DFT results

## (11-20) K4CdBi2 surface [R-3m], 9.1 Å slab
r²SCAN+SOC results
remark: doubtful: it includes the strain energy of another functional's geometry
surface formation energy: 0.26 J m⁻²

## (110) Hf2CN surface [P4/nmm], 11.4 Å slab
r2SCAN results
surface formation energy: 1.76 J m⁻²

## TaWMo2C4 [P3m1], (11-20) surface, 7.3 Å film
LDA results
remark: doubtful: it includes the strain energy of another functional's geometry
surface formation energy: 3.88 J m⁻²

## (11-20) NiB4 surface [R-3m], 5.8 Å slab
r2SCAN results
surface formation energy: 2.31 J m⁻²

## (101) AgAl4 surface [I4/mmm], 8.5 Å slab
EAM (force field) results
surface formation energy: 1.07 J m⁻²

## (001) CaNiGa2 surface [Cmcm], 10.3 Å slab
MACE-MPA-0 (machine-learned potential) results
surface formation energy: 1.10 J m⁻²

## (11-20) Ag6Al surface [R-3], 11.3 Å slab
MS0 results
remark: doubtful: it includes the strain energy of another functional's geometry
surface formation energy: 1.07 J m⁻²

## (100) TaW4 surface [I4/m], 14.2 Å slab
r2SCAN results
surface formation energy: 3.86 J m⁻²

## Ru [R-3m], (0001) surface, 10.7 Å film
OFR2 results
surface formation energy: 2.75 J m⁻²

## CsLiPbSe2 [C2/m], (010) surface, 9.0 Å film
LDA results
remark: doubtful: it includes the strain energy of another functional's geometry
surface formation energy: 0.32 J m⁻²

## (110) ZrPdAg surface [I4mm], 9.8 Å slab
rev-vdW-DF2 results
remark: doubtful: it includes the strain energy of another functional's geometry
surface formation energy: 1.61 J m⁻²

## (101) VNi surface [P4/nmm], 10.3 Å slab
PET-OMat-S (machine-learned potential) results
surface formation energy: 2.86 J m⁻²